Calculated properties

At the PBEsol level, ordered Y3Sc0.5In0.5N4 [C2/m, #12] (-1.2% uniaxial strain parallel to [001]) shows a theoretical lowest direct band-gap energy E_dir of 0.594 eV.